| formula | symmetry | case | theory | remark | result |
|---|---|---|---|---|---|
| rhombohedral O2ScSn | R-3m | (11-20)-oriented surface, 6.4 Å film | r2SCAN | - | calculated smallest direct gap 0.261 eV |
| monoclinic MoN4Ta3 | P2/m | boron dopant on a nitrogen site (next to 1 Mo and 5 Ta), 1 in 16 | MS-PBEl | doubtful: it includes the strain energy of another functional's geometry | substitutional energy 1.45 eV |
| tetragonal MoNb14Ta | P4/mmm | neutral vacancy on the niobium sublattice (site 5 of 5), 32-atom cell, from the pure elements | SevenNet-0 (machine-learned potential) | - | formation energy E_f 2.73 eV |
| monoclinic AuO | P2_1/c | (110)-oriented surface, 10.9 Å film | WC | doubtful: it includes the strain energy of another functional's geometry | γ_surf 1.25 J/m2 |
| orthorhombic Al3Hf2Zn3 | Pmmm | nickel dopant on a zinc site (next to 4 Al, 4 Hf and 4 Zn), 1 in 12 | PET-OMat-S (machine-learned potential) | - | substitutional energy 0.01 eV |
| trigonal P2RuSc6 | P31m | neutral ruthenium-on-phosphorus antisite, 27-atom cell | r2SCAN+D3(BJ)-ATM | - | N(E) within ~0.4 eV of E_F 0.892 states/eV per atom |
| orthorhombic FeGeNb | Pnma | (010)-oriented surface, 7.6 Å film | HSE06 | - | N(E) within ~0.2 eV of E_F 0.317 states/eV per atom; spin polarization around the Fermi energy -18.42 %; largest local spin magnetic moment μ_spin 3.228 Bohr magnetons |
| GaAl7N8 | Fmm2 | neutral Al vacancy (site 3 of 4), 48-atom cell | AM05 | doubtful: the moment doesn't fit the electron count, so bands are partly filled on this k-mesh | net spin magnetization integrated over the cell 0.538 Bohr magnetons; largest local spin magnetic moment μ_spin 0.047 Bohr magnetons |
| tetragonal CaInNSr2 | P4/mmm | zirconium dopant on a strontium site, 1 in 16 | PBEsol | - | N(E) within ~0.4 eV of E_F 0.754 states/eV per atom |
| rhombohedral Al31GaHf8Ti8 | R3m | - | r2SCAN+SOC | - | N(E) within ~0.4 eV of E_F 0.370 states/eV per atom |
| HSe2V | - | neutral vacancy on the selenium sublattice in a sheet, 48-atom cell | HISS | - | calculated largest energy gap near the Fermi level 1.022 eV; calculated E_LUMO − E_HOMO 1.022 eV |
| Au3In4Sb2 | Immm | (010) surface, 7.0 Å film | PET-OMAD-S (machine-learned potential) | doubtful: the cell's symmetry or starting geometry may have kept it from a lower structure | γ_surf 0.53 J/m2 |